When orthorhombic Mn₂GaO₆ [Pnma, orthorhombic] is calculated with r2SCAN, the bulk modulus is 117 GPa.